Calculated properties

Q: What does HSE06 give for Ga$_{4}$HgP$_{4}$Se (R3m, no. 160) (+1.5% biaxial strain in the (0001) plane)?
A: The lattice strain perpendicular to the (0001) planes is -0.689 %.

Task: estimate the r²SCAN result for AcLi$_{2}$NaP$_{2}$ (P$\bar{3}$m1, no. 164) (-1.5% biaxial strain in the (0001) plane).
Answer: lattice strain perpendicular to the (0001) planes 0.785 %

Q: What does r²SCAN+D3(BJ) give for Bi$_{3}$InS$_{6}$ (R3m, no. 160) (+1.5% biaxial strain in the (0001) plane)?
A: The lattice strain perpendicular to the (0001) planes is -1.551 %.

Q: What does r²SCAN give for Ni2SnSb (P-6m2) (+1.2% biaxial strain in the (0001) plane)?
A: The lattice strain perpendicular to the (0001) planes is -1.043 %.

Q: What does r²SCAN give for Al$_{2}$AsGa$_{2}$N$_{3}$ (P3m1, no. 156) (+3% biaxial strain in the (0001) plane)?
A: The lattice strain perpendicular to the (0001) planes is -2.103 %.

Q: What does r²SCAN give for C$_{2}$GeTi$_{3}$ MAX phase (+1.6% biaxial strain in the (0001) plane)?
A: The lattice strain perpendicular to the (0001) planes is -0.856 %.

Task: estimate the r²SCAN result for AlGa$_{2}$N$_{4}$Sc (P3m1, no. 156) (-1.5% biaxial strain in the (0001) plane).
Answer: lattice strain perpendicular to the (0001) planes 0.989 %

Q: What does r²SCAN give for ferroelectric lithium niobate (R3c, no. 161) (-1% biaxial strain in the (0001) plane)?
A: The lattice strain perpendicular to the (0001) planes is 0.584 %.

Task: estimate the HSE06 result for CdHg$_{4}$Mg$_{2}$S$_{7}$ (R3m, no. 160) (+1% biaxial strain in the (0001) plane).
Answer: lattice strain perpendicular to the (0001) planes -0.837 %

Task: estimate the r²SCAN result for NiO$_{6}$SrTe (P312, no. 149) (+3.6% biaxial strain in the (0001) plane).
Answer: lattice strain perpendicular to the (0001) planes -3.272 %

Q: What does r²SCAN+D3(BJ) give for HfPt2Se5Te (P3m1) (-1.6% biaxial strain in the (0001) plane)?
A: The lattice strain perpendicular to the (0001) planes is 2.551 %.

Task: estimate the r²SCAN result for Mg$_{3}$Zr$_{2}$ (R$\bar{3}$m, no. 166) (+2% biaxial strain in the (0001) plane).
Answer: lattice strain perpendicular to the (0001) planes -0.681 %